Simulation summary

SCAN+rVV10 predicts that HfFeCo$_{4}$ (F$\bar{4}$3m, No. 216) has a density of states within about 0.2 eV of the Fermi level of 0.709 states/eV per atom, a spin polarisation near the Fermi level of -45.31 % and a largest spin moment on one atom of 3.034 μB. WC+SOC predicts that Ti$_{2}$S (P6$_{3}$/mmc, No. 194) has a density of states within about 0.2 eV of the Fermi level of 0.732 states/eV per atom. DFT-HSE06 gives Nb$_{5}$V$_{2}$ (R$\bar{3}$m, No. 166) a density of states within about 0.2 eV of the Fermi level of 1.102 states/eV per atom. DFT (LDA) predicts that MoN (Pnma) (-2.4% uniaxial strain along [001]) has a density of states within about 0.2 eV of the Fermi level of 0.404 states/eV per atom. WC predicts that HfTa4W5 (P4/mmm) (+3.6% shear strain between [100] and [001]) has a density of states within about 0.2 eV of the Fermi level of 0.888 states/eV per atom. DFT-PBEsol predicts that Y$_{2}$PdMn$_{3}$Al$_{4}$ (P$\bar{4}$m2, No. 115) has a density of states within about 0.2 eV of the Fermi level of 0.913 states/eV per atom, a spin polarisation near the Fermi level of -35.01 %, a shear modulus (Hill average) of 31.01 GPa, a Young's modulus (Hill average) of 83.00 GPa, an elastic constant C11 of 98.18 GPa and an elastic constant C12 of 72.08 GPa. revTPSS gives Pd$_{5}$InSb (P4/mmm, No. 123) a density of states within about 0.2 eV of the Fermi level of 0.192 states/eV per atom. DFT-PBEsol predicts that Pb$_{2}$GeSi (R3m, No. 160) has a density of states within about 0.2 eV of the Fermi level of 0.234 states/eV per atom. BEEF-vdW gives IrCo$_{4}$Ni$_{2}$ (R3m, No. 160) (under biaxial strain of -2% in the (0001) plane) a density of states within about 0.2 eV of the Fermi level of 1.128 states/eV per atom, a spin polarisation near the Fermi level of -51.42 % and a largest spin moment on one atom of 1.715 μB. MS0 gives MoGaOF$_{2}$ (P4/mmm, No. 123) a density of states within about 0.2 eV of the Fermi level of 0.457 states/eV per atom and a spin polarisation near the Fermi level of -38.44 %. DFT-PBEsol gives HfTiBr6 (P-31m) a density of states within about 0.2 eV of the Fermi level of 0.730 states/eV per atom and a spin polarisation near the Fermi level of 84.23 %. DFT-HSE06 predicts that Pt$_{5}$Ag (P4/mmm, No. 123) (under biaxial strain of -0.8% in the (100) plane) has a density of states within about 0.2 eV of the Fermi level of 0.878 states/eV per atom, an energy relative to the unstrained cell of 2.093 meV/atom and a mean in-plane stress, positive in tension of -2.417 GPa. DFT (LDA) predicts that B19 MoPt (uniaxial strain ε = -0.5% along [100]) has a density of states within about 0.2 eV of the Fermi level of 0.757 states/eV per atom and a mean Fermi velocity of 3.647 10⁵ m/s. OFR2 predicts that SrAg2Sn2 (P4/nmm) (remark: doubtful) has a density of states within about 0.2 eV of the Fermi level of 0.483 states/eV per atom. DFT (LDA) gives TaIrCuAl5 (P3m1) a density of states within about 0.2 eV of the Fermi level of 0.431 states/eV per atom. SCAN predicts that Mn$_{6}$BSi$_{2}$ (P$\bar{6}$2m, No. 189) (spin-unpolarized) has a density of states within about 0.2 eV of the Fermi level of 1.448 states/eV per atom and an energy relative to the ferromagnetic start of 483.0 meV per Mn atom. DFT-r2SCAN predicts that ScNiCr$_{2}$O$_{6}$ (R3, No. 146) (uniaxial strain ε = -2.4% along [11$\bar{2}$0]) has a density of states within about 0.2 eV of the Fermi level of 0.418 states/eV per atom, a spin polarisation near the Fermi level of 99.99 %, a largest spin moment on one atom of 2.638 μB, an energy relative to the unstrained cell of 3.873 meV/atom and a uniaxial stress, positive in tension of -5.354 GPa. MS1 predicts that Fe5Pt3 (I-4m2) (at 1.5 GPa) has a density of states within about 0.2 eV of the Fermi level of 0.631 states/eV per atom, a spin polarisation near the Fermi level of -61.89 % and a largest spin moment on one atom of 3.116 μB. DFT (LDA) predicts that Pd2B (P63/mmc) has a density of states within about 0.2 eV of the Fermi level of 0.521 states/eV per atom. vdW-DF3-opt1 gives Ta3VCo2 (Fmm2) a density of states within about 0.2 eV of the Fermi level of 0.930 states/eV per atom. SCAN+rVV10 predicts that Pd$_{3}$Ge (Fm$\bar{3}$m, No. 225) has a density of states within about 0.2 eV of the Fermi level of 0.436 states/eV per atom and a mean Fermi velocity of 7.838 10⁵ m/s. DFT-PBEsol predicts that tungsten diarsenide (WAs$_{2}$) (I4/mcm, No. 140) (constrained to the WSb$_{2}$ lattice) has a density of states within about 0.2 eV of the Fermi level of 0.726 states/eV per atom. DFT-PBEsol predicts that CePtGa$_{2}$ (Cmcm, No. 63) (remark: doubtful: the average over energy may be far from the value at the Fermi level itself, and can even change the other way) has a density of states within about 0.2 eV of the Fermi level of 1.556 states/eV per atom. OFR2 predicts that Nb$_{8}$Au (I4/mmm, No. 139) (under biaxial strain of -1% in the (001) plane) has a density of states within about 0.2 eV of the Fermi level of 0.906 states/eV per atom.